When orthorhombic bismuth metasilicate (space group Cmc2_1) (under biaxial strain of -1% in the (100) plane) is calculated with DFT (PBEsol), the calculated direct band gap is 2.847 eV. When trigonal Ca3Cd2Cu2As4 (space group P-3m1) is calculated with DFT (r2SCAN), the calculated direct band gap is 0.623 eV. When rhombohedral NaH3N3C3O3Cl (space group R3m) (under biaxial strain of -0.75% in the (0001) plane) is calculated with evGW@r2SCAN, the calculated direct band gap is 9.591 eV. When orthorhombic Mo3Ge4Si2 (space group C222) is calculated with hybrid DFT (HSE06), the calculated direct band gap is 0.797 eV and the harmonic mean of the directional hole effective masses is 0.470 m₀. When trigonal AlBP2 (space group P3m1) ([11-20] axis strained uniaxially by -2%) is calculated with hybrid DFT (HSE06), the calculated direct band gap is 2.031 eV. We ran HISS+SOC on GaAl3AsBi3 (space group P3m1) (remark: doubtful) and found that its calculated direct band gap is 0.388 eV. When rhombohedral Be4Mg3Se2Te5 (space group R3m) is calculated with hybrid DFT (HSE06), the calculated direct band gap is 2.479 eV and the harmonic mean of the directional hole effective masses is 0.492 m₀. When orthorhombic GeSn3O8 (space group Pmmm) is calculated with PBE0, the calculated direct band gap is 3.436 eV. When ScInN2 (space group P-4m2) (+1.5% uniaxial strain along [001], other dimensions held) is calculated with TASK, the calculated direct band gap is 2.748 eV. We ran DFT (LDA) on hexagonal Y3CuSnS7 (space group P6_3) (under biaxial strain of +2% in the (0001) plane) and found that its calculated direct band gap is 1.631 eV. When monoclinic ZrSSe (space group P2_1/m) (+1.5% equibiaxial strain in (100), other strain components zero) is calculated with DD-r2SCANH, the calculated direct band gap is 1.903 eV. When rhombohedral SbP3 (space group R3) is calculated with hybrid DFT (HSE06), the calculated direct band gap is 1.465 eV. We ran PBE0+SOC on In3GaTe2Se2 (space group R3m) (+1.5% shear strain between [1-100] and [11-20]) and found that its calculated direct band gap is 0.934 eV. When tetragonal Al4P3As (space group I-42m) ([001] axis strained uniaxially by +1.2%) is calculated with DFT (LDA), the calculated direct band gap is 1.412 eV. We ran HSE12s on trigonal Rb2AgRhH6 (space group P-3m1) (under biaxial strain of -4.5% in the (0001) plane) and found that its calculated direct band gap is 3.493 eV. When trigonal MgZnS2 (space group P3m1) (+3% strain along the [1-100] axis, no transverse cell relaxation) is calculated with RS-DDH, the calculated direct band gap is 3.939 eV.